Calculations on the gas-phase dissociative electron attachment e⁻ + ZnCp → Zn + Cp⁻ with ωB97M-V//ωB97X-D3(BJ) (remark: not checked against measurements) yield a thermodynamic threshold energy at 0 K of -1.13 eV.
With CCSD(T)//ωB97X-D3(BJ), we obtain for the gas-phase dissociative electron attachment e⁻ + nHexNH2 → CH3CH2CH2CH2CH2CH2⁻ + NH2 (parent molecule: hexylamine) (remark: not checked against measurements) a thermodynamic threshold energy at 0 K of 3.53 eV.
With ωB97M-V//ωB97X-D3(BJ), we obtain for the gas-phase dissociative electron attachment e⁻ + RuCp(SiH3)(CO) → RuCp(CO)⁻ + SiH3 (remark: not checked against measurements) a thermodynamic threshold energy at 0 K of 2.38 eV.
With B2GP-PLYP-D3(BJ)//ωB97X-D3(BJ), we obtain for the gas-phase ion-pair formation e⁻ + ZrCl4(NHMe2) → ZrCl4⁻ + HNMe2⁺ + e⁻ (remark: not checked against measurements) a thermodynamic threshold energy at 0 K of 7.82 eV.
With B2GP-PLYP-D3(BJ)//ωB97X-D3(BJ), we obtain for the polar dissociation of an isolated GeHBr₃ molecule to GeBr₃⁺ and H⁻ by electron impact (remark: not checked against measurements) a thermodynamic threshold energy at 0 K of 10.63 eV.
Calculations on the gas-phase ion-pair formation e⁻ + Te(SiMe3)2 → Te(SiMe3)⁻ + SiMe3⁺ + e⁻ with B2GP-PLYP-D3(BJ)//ωB97X-D3(BJ) (remark: not checked against measurements) yield a thermodynamic threshold energy at 0 K of 7.02 eV.
With r²SCAN-D4//ωB97X-D3(BJ), we obtain for the gas-phase dissociative electron attachment e⁻ + NiMe → Ni⁻ + CH3 (remark: not checked against measurements; the double hybrid and the other functionals disagree) a thermodynamic threshold energy at 0 K of 1.43 eV.
With r²SCAN-D4//ωB97X-D3(BJ), we obtain for the gas-phase dissociative ionization e⁻ + WF5(NEt2) → WF5⁺ + NEt2 + 2 e⁻ (remark: not checked against measurements) a thermodynamic threshold energy at 0 K of 11.97 eV.